Calculated properties

Q: What does DFT-PBEsol give for the neodymium terbium tantalum nitride Nd2TbTaN4 (space group C2/c)?
A: The E_f is -1.51 eV per atom.

Task: estimate the DFT-r2SCAN result for the holmium scandium ruthenium silicide Ho2ScRu2Si3 (space group Amm2).
Answer: E_f -0.93 eV per atom